compound; symmetry; case; method; remark; result; measured
Pt3SSe5; P3m1; -1.5% uniaxial strain along [11-20]; PBE+D3(BJ); -; "lattice constant a 3.740 Å; lattice constant c 14.45 Å; density 9.703 g/cm³; mean distance to the nearest neighbour 2.494 Å; shortest distance from Se to its first shell of neighbours 2.501 Å; longest distance from Se to its first shell of neighbours 2.523 Å"; -
ZnTiO3; Imma; -; DFT (PBEsol); -; hole mass (harmonic mean over directions) 1.204 m_e; -
MnTe (manganese telluride); P6_3/mmc; +1% isotropic strain within the (11-20) plane; DFT (PBEsol); -; "mean Fermi velocity 3.286 10⁵ m/s; largest spin moment on one atom 3.788 μB; energy relative to the unstrained cell 0.829 meV/atom; mean in-plane stress, positive in tension 0.780 GPa"; unstrained MnTe (NiAs type, P63/mmc): ordered moment = 5 μB (for Mn)
GaB5N3Sb3; P-6m2; -; DFT (PBE); -; density of states within about 0.4 eV of the Fermi level 0.239 states/eV per atom; -
In3PAsSb; P3m1; -; DFT (LDA); doubtful; "shear modulus (Hill average) 24.56 GPa; Young's modulus (Hill average) 64.39 GPa; elastic constant C11 91.77 GPa; elastic constant C12 43.51 GPa; elastic constant C13 33.04 GPa; elastic constant C33 107.5 GPa"; -
FeCoMnNi; Pmmm; +2% uniaxial strain along [100], other dimensions held; MEAM (force field); -; "energy relative to the unstrained cell 3.542 meV/atom; uniaxial stress, positive in tension 4.840 GPa"; -
CaCu3Zn2 intermetallic; Cmmm; -; WC; -; density of states within about 0.2 eV of the Fermi level 0.433 states/eV per atom; -
In3AsSb2; I-4m2; +1.5% biaxial strain in the (001) plane; PET-MAD-S 1.6 (machine-learned potential); -; lowest optical phonon at the zone centre (negative if imaginary) 42.47 cm⁻¹; -
Hf2ZrTiO8; Pm; -1.6% biaxial strain in the (001) plane; DFT (PBEsol); -; volume 10.8 Å³/atom; -
ThIrGa intermetallic; P-62m; -; DFT (r2SCAN); -; formation energy -0.99 eV/atom; -
PbSnTe2 (lead tin telluride); P4/mmm; under uniaxial strain of -0.75% in the [100] direction; DFT (PBEsol); -; "lattice constant c 6.371 Å; density 7.487 g/cm³; mean distance to the nearest neighbour 3.180 Å; shortest distance from Sn to its first shell of neighbours 3.180 Å; longest distance from Sn to its first shell of neighbours 3.186 Å; mean transverse strain 0.234 %"; -
WReS2Te2; P-6m2; -; r2SCAN+D3(BJ); -; computed band gap 0.00 eV; -